* a-SiO₂ (4.1 OH/nm²), MoOF4 adsorbed on a full inhibitor layer of acetic acid (bound by AcOH + OH* → C2H3O2* + H2O; 3.4 per nm²), less one molecule per cell,, slab cell with a surface area of 1.45 nm²: rev-vdW-DF2//r2SCAN+rVV10 (remark: not checked against measurements; one patch of a glass that a learned potential made; the slab has a lower form) molecular adsorption energy, E(surface + molecule) − E(surface) − E(molecule) -0.82 eV